Simulation summary

* tetragonal (P42/nmc) ZrO2 with Ge on 3.12% of the cation sites and Ce on 3.12% of the cation sites, stress-free, one quasi-random Zr30GeCeO64 cell: r2SCAN+rVV10 effective number of nearest neighbors of Ge 4.0, average length of bonds to Ge 1.792 angstrom, effective number of nearest neighbors of Zr 6.7, average length of bonds to Zr 2.154 angstrom, effective number of nearest neighbors of Ce 7.7, average length of bonds to Ce 2.297 angstrom